At the optB88-vdW//rev-vdW-DF2 level, the reaction CHCCHCCCH* + O* → CHCCCHCC* + OH* on Ru(10-11) (remark: the same calculation in rev-vdW-DF2 missed its lab check) shows an energy barrier measured from the isolated adsorbed reactants of 1.60 eV.

At the RPBE//rev-vdW-DF2 level, the reaction CHCHCCHC* + O* → CCHCCHC* + OH* on the Rh(111) surface shows an energy barrier measured from the isolated adsorbed reactants of 1.75 eV.

According to rev-vdW-DF2, the reaction MoO(OH)* + H* → MoO* + H2O* on the Mo(110) surface (remark: this method missed its lab check; the saddle is only one stage's, and another may be higher; DFT didn't follow the whole path) has an energy barrier measured from the isolated adsorbed reactants of 1.88 eV.

According to optB88-vdW//rev-vdW-DF2, the reaction CHCHCHCCHCHO* + O* → CHCHCHCCHCO* + OH* on the Ir(111) surface (remark: the same calculation in rev-vdW-DF2 missed its lab check) has an energy barrier measured from the isolated adsorbed reactants of 1.77 eV.